DFT results

r2SCAN on HSE06 geometries gives Zn_Si-F_i in silicon (charge 0, spin 1/2, about Cs symmetry, nucleus: Si with 1 Zn at 2.32 Å and 3 Si at 2.32 to 2.35 Å, 4.12 Å from the atom with the most spin, mean of 2 alike) (remark: the isotropic part lacks core polarization) an isotropic HFCC of ²⁹Si of -11.4 MHz and an A_dip(²⁹Si) (A∥ = A_iso + 2A_dip) of -5.77 MHz.